DFT results

Q: What does DD-r2SCAN give for Zr on Hf's site next to a vacancy of O in monoclinic HfO2 in P21/c (on the O site with 4 Hf neighbours at a mean 2.20 Å, net spin 1 μB at charge -1 and 0 μB at charge -2) (remark: the spin is unsure; the host also self-traps holes; such values missed their lab check)?
A: The vertical photoluminescence energy for hole capture at charge -2 is 5.42 eV.